Calculated properties

According to HSE06, the $\mathrm{Vac_{Si}}$-$\mathrm{Cl_{C}}$ associate in 4H-silicon carbide in P6$_3$mc, no. 186 (hk pair with h on the C sublattice and k on the Si sublattice, net magnetic moment 2 μB when the charge is +1 and 1 μB when it is 0) (remark: the spin is unsure) has a generalised configuration coordinate offset ΔQ between the +1 and 0 charge states of 0.83 amu^½ Å and a peak atomic displacement for the +1/0 charge-state pair of 0.06 Å. At the DD-r2SCAN level, Sb on Si's site next to Te on Si's site in diamond cubic Si in Fd-3m (net spin 0 μB at charge +3 and 1 μB at charge +2) (remark: the pair isn't bound at some charges) shows a generalised configuration coordinate offset ΔQ between the +3 and +2 charge states of 2.95 amu^½ Å and a peak atomic displacement for the +3/+2 charge-state pair of 0.25 Å. At the r2SCAN level, a $\mathrm{O_{i}}$ center in wurtzite aluminum nitride in P6$_3$mc, no. 186 (net magnetization 0 μB (q = 0), 1 μB (q = -1)) (remark: one charge is never the lowest (negative U)) shows a generalised configuration coordinate offset ΔQ between the 0 and -1 charge states of 4.52 amu^½ Å and a peak atomic displacement for the 0/-1 charge-state pair of 0.83 Å.